Simulation summary

MgLa2SnO6 [R-3, No. 148], uniaxial strain ε = +2.4% along [0001]
functional: r2SCAN meta-GGA
lowest optical phonon at the zone centre (negative if imaginary): -54.19 cm⁻¹
mean electronic relative permittivity: 4.265
long-wavelength refractive index (mean over directions): 2.065
birefringence (extraordinary less ordinary index): -0.069

ScAuO2 [P6_3/mmc, No. 194]
functional: DFT (PBEsol)
lowest optical phonon at the zone centre (negative if imaginary): 46.03 cm⁻¹

LaPtGa3 [I4mm, No. 107]
functional: HSE06 hybrid DFT
lowest optical phonon at the zone centre (negative if imaginary): 69.90 cm⁻¹

La2Co2Al [Immm, No. 71]
functional: DFT (PBEsol)
lowest optical phonon at the zone centre (negative if imaginary): 77.01 cm⁻¹

ZnPbPAs [R3m]
functional: DFT (PBEsol)
remark: metallic, and in good metals electrons carry most of the heat; the lattice part leaves out scattering by electrons, so may be too high
lowest optical phonon at the zone centre (negative if imaginary): 41.51 cm⁻¹
mean lattice thermal conductivity at 300 K: 12.43 W/(m K)
lattice thermal conductivity across the c axis at 300 K: 14.88 W/(m K)
lattice thermal conductivity along the c axis at 300 K: 7.518 W/(m K)
mean lattice thermal conductivity at 300 K with a single isotope of each element: 12.77 W/(m K)

NbZr2C [Cmcm, No. 63], under biaxial strain of +3% in the (010) plane
functional: r2SCAN meta-GGA
lowest optical phonon at the zone centre (negative if imaginary): -91.13 cm⁻¹

Y2In2GaN5 [R-3m, No. 166]
functional: PET-OMAD-S (machine-learned potential)
lowest optical phonon at the zone centre (negative if imaginary): 56.47 cm⁻¹

KMg2Cd2As3 [R-3m, No. 166]
functional: DFT (PBEsol)
lowest optical phonon at the zone centre (negative if imaginary): 43.58 cm⁻¹